Calculated properties

Task: estimate the r²SCAN result for CaWO$_4$ in P2$_1$/c.
Answer: mean Ca Bader volume 12.0 Å³, mean W Bader volume 8.7 Å³ and mean O Bader volume 14.1 Å³

Q: What does r²SCAN give for Ca$_6$Mg$_7$ in R-3m?
A: The shear modulus G is 15.0 GPa, the Young's modulus E is 38.0 GPa, the Poisson's coefficient ν is 0.27, the mass per unit volume is 1.69 g cm⁻³, the bulk modulus of elasticity is 27.4 GPa and the universal anisotropy is 0.35.

Task: estimate the r²SCAN result for RhPt$_2$Ag in R-3m.
Answer: plasma energy 6.45 eV, root mean square (RMS) electron velocity on the Fermi surface 4.76 ×10⁵ m/s, product of electrical resistivity ρ and carrier mean free path λ 6.45 ×10⁻¹⁶ Ω m², plasma frequency along the direction where it is lowest 4.63 eV, Drude plasma energy (maximum over directions) 7.19 eV and product of resistivity and electron mean free path along the most favourable axis 5.21 ×10⁻¹⁶ Ω m²

Q: What does r2SCAN+rVV10 give for Tl$_3$Cr$_2$SbSe$_6$ in C2/m?
A: The net magnetic moment μ is 0.50 μB/atom.

Q: What does r²SCAN give for Y$_2$ZrAlN in P4/mmm?
A: The CIE L* is 79, the CIE a* is -1, the CIELAB b* (+ yellow, − blue) is 0.00 and the chroma in the CIE L*a*b* colour space is 1.

Task: estimate the r²SCAN result for Cs$_3$SrPb$_2$F$_9$ in P-3m1.
Answer: shortest Sr–F bond length 2.38 Å, shortest Pb–F bond length 2.42 Å and shortest Cs–F bond length 3.37 Å

Task: estimate the r2SCAN+rVV10 result for chalcostibite CuSbS$_2$ in Pnma.
Answer: effective hole mass parallel to b 2.0 m₀, hole effective mass along a 2.0 m₀ and hole effective mass along the c axis 3.4 m₀

Task: estimate the r2SCAN+rVV10 result for matlockite-type CaHBr.
Answer: pressure coefficient of the band gap dE_g/dP -164 meV/GPa, theoretical ∂E$_g$/∂(ln V) 3.72 eV, theoretical logarithmic volume derivative of the minimum direct bandgap 3.72 eV and bulk modulus of elasticity 22.7 GPa

Q: What does r2SCAN+rVV10 give for Nb$_2$OTe$_4$Cl$_{10}$ in P-1?
A: The magnitude of C$_Q$(O) is 0.673 MHz and the O NQR frequency ν$_{NQR}$ (highest line) is 0.192 MHz.

Q: What does r2SCAN+rVV10 give for Tl$_2$HgSnSe$_4$ in I-42m?
A: The effective mass of electrons is 0.26 m₀.

Q: What does r²SCAN give for PtSe$_2$ in Pnma?
A: The electron occupation of the 5d subshell per platinum atom is 8.4, the occupied Pt 5d band centre relative to the VBM is -4.27 eV, the electron occupation of the 4p subshell per selenium atom is 4.3 and the occupied Se 4p band centre relative to the VBM is -3.66 eV.

Task: estimate the r²SCAN result for Cs2KSc3F12 in R-3m.
Answer: formation energy per atom -3.89 eV/atom

Task: estimate the r²SCAN result for MgNi12Ga3 in P4/mmm.
Answer: Mg-site V$_{zz}$ 0.15 ×10²¹ V/m², asymmetry parameter of the electric field gradient at Mg 0.00, magnitude of C$_Q$(Mg) 0.715 MHz and Mg NQR frequency ν$_{NQR}$ (highest line) 0.214 MHz

Q: What does r2SCAN+U give for BaNi4O8 in R-3m?
A: The maximum sphere-projected spin moment is 1.67 Bohr magnetons.

Q: What does r2SCAN+U give for BiPuO$_4$ in I4$_1$/amd?
A: The V/N is 13.3 A^3/atom.

Q: What does r²SCAN give for LaCr$_2$C$_2$ in I4/mmm?
A: The shortest Cr–C bond length is 2.03 Å and the shortest La–C bond length is 2.97 Å.

Q: What does r²SCAN give for LiRa$_4$Bi$_3$O$_{12}$ in Im-3m?
A: The energy above the convex hull is 0.0 meV/atom, the cohesive energy is 4.36 eV/atom, the mass per unit volume is 8.99 g cm⁻³ and the formation energy with SOC is -1.874 eV/atom.

Q: What does r2SCAN+rVV10 give for CsCuZnSe$_2$ in Cmme?
A: The magnitude of C$_Q$(Cu) is 52.2 MHz, the Cu NQR frequency ν$_{NQR}$ (highest line) is 26.5 MHz, the Zn-site V$_{zz}$ is 1.02 ×10²¹ V/m², the asymmetry parameter of the electric field gradient at Zn is 0.11, the magnitude of C$_Q$(Zn) is 3.01 MHz and the Zn NQR frequency ν$_{NQR}$ (highest line) is 0.900 MHz.

Task: estimate the r²SCAN result for RhPSe in Pmn2$_1$.
Answer: mean atoms-in-molecules (AIM) charge on Rh 0.15 e, mean atoms-in-molecules (AIM) charge on P 0.13 e and mean atoms-in-molecules (AIM) charge on Se -0.28 e

Task: estimate the r²SCAN result for DyAu2Al2 in P4/nmm.
Answer: plasma energy 5.53 eV, root mean square (RMS) electron velocity on the Fermi surface 7.48 ×10⁵ m/s, product of electrical resistivity ρ and carrier mean free path λ 12.6 ×10⁻¹⁶ Ω m², plasma frequency along the direction where it is lowest 4.53 eV, Drude plasma energy (maximum over directions) 5.96 eV and product of resistivity and electron mean free path along the most favourable axis 10.9 ×10⁻¹⁶ Ω m²

Task: estimate the r²SCAN result for CoPd$_2$Sn$_6$ in P2$_1$/c.
Answer: mean atoms-in-molecules (AIM) charge on Co -0.39 e, mean atoms-in-molecules (AIM) charge on Pd -0.69 e and mean atoms-in-molecules (AIM) charge on Sn 0.30 e

Task: estimate the r²SCAN result for wolframite-type GaTaO$_4$.
Answer: magnitude of C$_Q$(Ta) 1519 MHz and Ta NQR frequency ν$_{NQR}$ (highest line) 322 MHz

Q: What does r²SCAN give for K4BaV6O18 in R3c?
A: The elastic constant C$_{11}$ is 54.1 GPa, the elastic constant C$_{12}$ is 18.1 GPa, the elastic constant C$_{13}$ is 16.9 GPa, the elastic constant C$_{33}$ is 43.1 GPa, the elastic constant C$_{44}$ is 13.0 GPa and the elastic constant C$_{14}$ is -1.0 GPa.

Task: estimate the r²SCAN result for V$_6$Mo$_5$Co in Immm.
Answer: magnetic moment on the cobalt atom 1.21 Bohr magnetons

Task: estimate the r²SCAN result for KNa$_4$CuO$_2$Te in P4/mmm.
Answer: theoretical bandgap energy 1.78 eV

Task: estimate the r2SCAN+U result for NaLiMnO$_3$ in C2/m.
Answer: energy above the convex hull 15 meV/atom and mass per unit volume 3.95 g cm⁻³

Q: What does r²SCAN give for BaNi2SnSb in P4/nmm?
A: The mean Ba Bader volume is 24.7 Å³, the mean Ni Bader volume is 16.8 Å³, the mean Sn Bader volume is 24.0 Å³ and the mean Sb Bader volume is 27.1 Å³.

Task: estimate the r²SCAN result for Rh$_6$Zn$_5$Al in Cmmm.
Answer: elastic constant C$_{11}$ 337 GPa, elastic constant C$_{12}$ 106 GPa, elastic constant C$_{13}$ 156 GPa, elastic constant C$_{22}$ 336 GPa, elastic constant C$_{23}$ 156 GPa and elastic constant C$_{33}$ 285 GPa

Q: What does r²SCAN give for Pd4CuAs2 in P4/mmm?
A: The electron occupation of the 4p subshell per arsenic atom is 3.5 and the arsenic 4p band centre (filled states only, Fermi level at zero) is -4.76 eV.

Q: What does r²SCAN give for Mg3AuSn in Pmma?
A: The mean Mg Bader volume is 7.7 Å³, the mean Au Bader volume is 41.3 Å³ and the mean Sn Bader volume is 43.6 Å³.

Q: What does r²SCAN give for Cs2AuCl in Cmcm?
A: The r2SCAN gap without SOC is 0.88 eV.

Task: estimate the r2SCAN+rVV10 result for RbYSnTe3 in P21/m.
Answer: electron occupation of the 4p subshell per rubidium atom 6.0, occupied Rb 4p band centre relative to the VBM -11.60 eV, electron occupation of the 4d subshell per yttrium atom 1.8, electron occupation of the 5s subshell per tin atom 1.7, occupied Sn 5s band centre relative to the VBM -6.52 eV and electron occupation of the 5p subshell per tin atom 2.2